OFR2 gives a Ga substitutional on Fe (site 1 of 2) in ferroferric oxide [No. 38] (substituted fraction x = 1/18) a D(E) averaged from about 0.4 eV below to about 0.4 eV above EF of 0.360 states/eV per atom, a degree of spin polarisation around EF of -16.51 %, a total spin magnetic moment of the cell of 5.006 Bohr magnetons and a largest atomic spin magnetic moment of 3.754 Bohr magnetons.

PBEsol predicts that Ag1 In1 Sn1 Zr1 [No. 47] has a D(E) averaged from about 0.4 eV below to about 0.4 eV above EF of 0.389 states/eV per atom and an energy of mixing ΔE_mix (reference states: ZrAgIn2 and ZrAgSn2, both in space group P4/mmm) of -18.30 meV per atom.

HSE06 gives a vanadium substitutional on Ir (site 2 of 2) in Ir1 Ta1 [No. 51] (V doping level: 8.33%) a D(E) averaged from about 0.4 eV below to about 0.4 eV above EF of 0.521 states/eV per atom.

PBEsol predicts that a Ru substitutional on Ge in Ge3 Ti5 [No. 193] (substituted fraction x = 1/12) has a D(E) averaged from about 0.4 eV below to about 0.4 eV above EF of 0.835 states/eV per atom.